Simulation summary

monoclinic HfO$_{2}$(001) hydroxylated to 7.6 bridged OH groups/nm², surface Hf atom (bonded to 6 O, and to N of the adsorbate; 0.9 Å below the adsorbate-free surface's top heavy atom) beside the adsorbed product of the step O-H* + Hf(NEtMe)4 → O-Hf(NEtMe)3* + HNEtMe, coverage = 0.95/nm2 by PBEsol ΔSCF on r2SCAN+rVV10 geometries (remark: its lab check passed, but had no case like this; the product may have lower forms; less sure for a transition metal in a compound) -> Hf 4f7/2 relative binding energy (substrate line set to zero) -0.04 eV